Computed values

When monoclinic Cu₂Ga₂S₃Se in No. 5 (C2 configuration, 42% heteroatomic pairs) is calculated with MS2 (remark: doubtful: it includes the strain energy of another functional's geometry), the energy measured from that of the C2 ordering with an unlike-pair fraction of 50% is 2.666 meV atom⁻¹.

We ran SCAN on monoclinic TaNb₃N₄ in No. 5 (C2 configuration, 44% heteroatomic pairs) (remark: doubtful: it includes the strain energy of another functional's geometry) and found that its energy measured from that of the C2 ordering with an unlike-pair fraction of 50% is -1.782 meV atom⁻¹.

We ran WC on triclinic ZnAl₂P₂I₂ in No. 1 (remark: doubtful: it includes the strain energy of another functional's geometry) and found that its energy measured from that of the C2 ordering with an unlike-pair fraction of 50% is 9.507 meV atom⁻¹.